Computed values

HISS predicts that BaSi4O9 (C2, #5) (same cell size and shape as PbSi4O9) has a calculated Eg of 7.41 eV. DFT-LDA gives Sc3SnP2 (P6_3/mmc, #194) a calculated Eg of 0.00 eV. HISS gives W4AuGeC2 (P-6m2, #187) a calculated Eg of 0.00 eV. PBE0 gives InGaAl2P2SbAs (Cm) (-1% biaxial strain in the (010) plane) a calculated Eg of 1.36 eV. HSE predicts that Hf3InN (Pm-3m, #221) (same cell size and shape as Ti3InN) has a calculated Eg of 0.00 eV. HSE gives YNi2B2 (Fddd, #70) (uniaxially strained by +1% along [001]) a calculated Eg of 0.00 eV. PBE0 predicts that Au3PTe2S2 (Pc) has a calculated Eg of 1.57 eV. HSE06+D3(BJ) gives Sn4S4SeTe3 (P3m1) (+2% biaxial strain in the (0001) plane, other dimensions held) a calculated Eg of 0.00 eV. HSEsol+SOC predicts that Sc5Ru4In (P4/mmm) has a calculated Eg of 0.00 eV. HSE gives Fe5Co2Pd (R3m, #160) a calculated Eg of 0.00 eV. rVV10 predicts that Cr2Pt2AgAu3 (Fmmm) has a calculated Eg of 0.00 eV. HSE predicts that Ti5NbIr6 (Immm, #71) has a calculated Eg of 0.00 eV. HSE06+D3 predicts that ZrSn2PtSe8 (P2/m, #10) has a calculated Eg of 0.93 eV. rMS-RPBEl gives Pt2PdSi2 (P4/mbm) a calculated Eg of 0.00 eV. HISS predicts that MoCu5 (P-62m, #189) (same cell size and shape as MoPd5) has a calculated Eg of 0.00 eV. r²SCAN predicts that delafossite CuMnO2 (R-3m, #166) has a calculated Eg of 0.00 eV. DFT-LDA predicts that W3VS7Te (P3m1, #156) (without spin polarization) has a calculated Eg of 0.00 eV. DFT-LDA gives MgIn2Se4 (R-3m, #166) a calculated Eg of 0.21 eV. HSE06+D3(BJ) gives HfW2O8 (P-3m1, #164) a calculated Eg of 5.11 eV. HSE predicts that Sc2VAsO8 (Amm2, #38) ((001) biaxial strain, ε = +1.5%) has a calculated Eg of 4.93 eV. PBE0 predicts that SeO2 (Pmc2_1, #26) ((100) biaxial strain, ε = +1.5%) has a calculated Eg of 5.94 eV. vdW-DF-cx predicts that Sr2AuAl (R3m) (on the lattice of Sr2RhAl) has a calculated Eg of 0.00 eV. GGA-PBEsol gives Fe2Co2Al7 (C2/m, #12) a calculated Eg of 0.00 eV. HSE gives GaAl4PAs4 (R3m) (on the lattice of InAl4PAs4) a calculated Eg of 1.99 eV.